ordered Mg₀.₇₅Zn₀.₂₅Se₀.₂₅Te₀.₇₅ (space group Cm, no. 8) by r²SCAN → lowest zone-center optical phonon frequency (negative if imaginary) 42.84 cm-1
KBrCl₂ (space group R3̄m, no. 166) by LDA → lowest zone-center optical phonon frequency (negative if imaginary) 67.72 cm-1, average ε∞ 3.780, polarization-averaged long-wavelength refractive index 1.944, birefringence n∥ − n⊥ relative to the optic axis 0.663
Ca₄TeSeF₄ (space group Cmmm, no. 65), +2% (001) biaxial strain by r²SCAN → lowest zone-center optical phonon frequency (negative if imaginary) 59.54 cm-1
Y₃Al₂InN₆ (yttrium aluminum indium nitride) (space group C2/m, no. 12) by PET-MAD-S 1.6 (machine-learned potential) → lowest zone-center optical phonon frequency (negative if imaginary) -328.2 cm-1
GaScAg₂Se₂Te₂ (space group C2, no. 5) by GGA-PBEsol → lowest zone-center optical phonon frequency (negative if imaginary) 15.16 cm-1
tetragonal CdCu₂GeSe₄, uniaxial [100] strain of +0.8% by GGA-PBEsol → lowest zone-center optical phonon frequency (negative if imaginary) 43.65 cm-1
ordered Hg₀.₂Zn₀.₈S₀.₆Te₀.₄ (space group Imm2, no. 44) by PET-OMat-S+D3(BJ) (machine-learned potential) → lowest zone-center optical phonon frequency (negative if imaginary) 10.30 cm-1
Y-Zr compound Y₃Zr (space group Pm3̄m, no. 221) by GGA-PBEsol → lowest zone-center optical phonon frequency (negative if imaginary) 106.2 cm-1, electron-phonon coupling parameter 0.509, electronic MFP λe (T = 300 K) 3.514 nm